1. Ta interstitial in a-Ta<sub>36</sub>Si<sub>14</sub>N<sub>50</sub>, relaxed from the largest voids, mean over sites: PBEsol on r2SCAN geometries (remark: the same calculation in r2SCAN missed its lab check; a learned potential made the glass; an estimate, as the glass settled further at some sites; the glass settled further at some sites; other atoms move most in some hops; single hops understate the barrier to diffusion) solution energy at the easiest hop's saddle (against bulk Ta) 1.35 eV
2. an extra Ti atom in amorphous W2C, relaxed from the largest voids, mean over sites: RPBE on r2SCAN geometries (remark: the same calculation in r2SCAN missed its lab check; a learned potential made the glass; the glass settled further at some sites; other atoms move most in some hops; an estimate, as the glass settled further at some sites; some hops end in hardly any well; single hops understate the barrier to diffusion) solution energy at the easiest hop's saddle (against bulk Ti) 2.39 eV